formula	symmetry	method	result
Rh3PtSn	P-1	r2SCAN	per-atom electron population of the occupied Sn(5p) states 2.6; Sn 5p-band center vs. EF (occupied states) -4.46 eV
Mg5Pd6Al	No. 71	r2SCAN	ρλ along the worst axis 9.91 ×10⁻¹⁶ Ω m²